Calculated properties

PBEsol+DMFT gives MnHf4 (space group Ibam) (biaxially strained by +1% in the (001) plane) a max. long-lived d moment (PM state) of 0.637 μ_B, a largest unscreened (instantaneous) d-shell local moment of 2.069 μ_B and a quasiparticle mass enhancement factor m*/mb of 1.242. PBEsol+DMFT gives RhFeP2 (space group P21/m) a max. long-lived d moment (PM state) of 0.104 μ_B, a largest unscreened (instantaneous) d-shell local moment of 1.601 μ_B and a quasiparticle mass enhancement factor m*/mb of 1.192. PBEsol+DMFT predicts that Ni4Co3IrGe4 (space group P3m1) has a max. long-lived d moment (PM state) of 0.360 μ_B, a largest unscreened (instantaneous) d-shell local moment of 1.438 μ_B and a quasiparticle mass enhancement factor m*/mb of 1.539. PBEsol+DMFT gives Nb7Mo (space group I4/mmm) a max. long-lived d moment (PM state) of 0.136 μ_B, a largest unscreened (instantaneous) d-shell local moment of 1.759 μ_B and a quasiparticle mass enhancement factor m*/mb of 1.112.